Compound  Space group  System  Theory  Remark  Result
Tl2LaP2S7  C2/m  -  r2SCAN+rVV10  -  hole eff. mass (b direction) 0.52 m0; hole effective mass at 9° from the normal to the bc plane 1.8 m0; hole effective mass at 9 degrees from the crystallographic c direction 20 m0
Tl3OBr  P63/mmc, no. 194  -  r2SCAN+rVV10  -  Tl 6s PDOS per atom integrated over occupied states 1.7; Tl 6s-band center vs. VBM (occupied states) -4.21 eV; Tl 6p PDOS per atom integrated over occupied states 0.8; Tl 6p-band center vs. VBM (occupied states) -3.32 eV; O 2p PDOS per atom integrated over occupied states 4.9; O 2p-band center vs. VBM (occupied states) -2.22 eV
Ta4Rh5Ir4  I4/m  193Ir Mössbauer spectrum  r2SCAN  -  Ir Mössbauer isomer shift with respect to iridium metal 0.56 mm/s
Fe7Ni2  P-3m1, no. 164  -  r2SCAN  metallic, and in good metals electrons carry most of the heat  bulk/shear modulus ratio 2.10; longitudinal sound velocity 6.14 km/s; S-wave velocity VS 3.31 km/s; average sound velocity 3.70 km/s; Debye temperature 486 K; lower limit of lattice thermal conductivity 1.4 W/mK
YbPtIn4  Cmcm, no. 63  -  r2SCAN  -  real permittivity ε′ at 633 nm -5.9; imaginary part of the relative permittivity at 633 nm 27
KGdP4O12  C2/c  -  HSE06  -  calculated energy gap 7.44 eV
Y6GeTe5  C2/m, no. 12  -  r2SCAN+rVV10  -  elastic modulus c44 52.9 GPa; elastic modulus c55 52.7 GPa; elastic modulus c66 37.0 GPa; elastic modulus c15 -19.8 GPa; elastic modulus c25 20.1 GPa; elastic modulus c35 1.2 GPa
SrYb2(PO4)2·2H2O  C2/m, no. 12  -  r2SCAN  -  formation energy from the elements -2.35 eV atom⁻¹
La2CoPd  Amm2, no. 38  -  r2SCAN  -  mean La Bader volume 24.0 Å^3; mean Pd Bader volume 26.2 Å^3; mean Co Bader volume 23.2 Å^3
LaYMg6  P-6m2, no. 187  -  r2SCAN  -  L* (CIELAB colour) 85; CIELAB a* (+ red, − green) -4; yellowness (b*) 6; C*ab 7
Na2RaCoV2O8  P-3, no. 147  -  r2SCAN+U  -  mean atomic volume 13.6 A^3/atom
CaMnInCl5  C2/c, no. 15  -  r2SCAN+U+rVV10  -  conduction-band density-of-states effective mass 3.3 m0; 300 K effective density of conduction-band states NC 1.5e+20 cm^-3; ΔE to next CB (same spin) 0.20 eV; hole effective mass mp* 2.3 m0; m*_DOS,h 2.4 m0; NV (300 K) 9.4e+19 cm^-3
NaCeAgS3  P21/m, no. 11  -  r2SCAN + SOC  -  SOC-induced valence-band spin splitting 0.00 meV; linear-in-k valence-band spin-splitting parameter 0.00 eV Å; spin splitting of the conduction band 0.00 meV; SOC-induced spin-splitting parameter α (conduction band) 0.00 eV Å
K4Cu3(HAsO4)2(AsO4)2  P21/c, no. 14  -  r2SCAN shifted to the HSE06 gap  -  nb(589 nm) 1.69; RI at 589 nm (vibration direction 14° from a) 1.71; refractive index n for 589 nm light polarised at 14° to the c axis 1.74
SrAgScTe2Se  Cmcm, no. 63  -  r2SCAN+rVV10  -  K0 49 GPa
SrPdAlSi2  I-4m2, no. 119  -  r2SCAN  -  formation energy from the elements -0.62 eV atom⁻¹